DFT results

r²SCAN predicts that orthorhombic Fe$_5$Ga$_3$Sn$_2$ [No. 63] has a shear modulus μ of 55 GPa and an E-modulus of 140 GPa.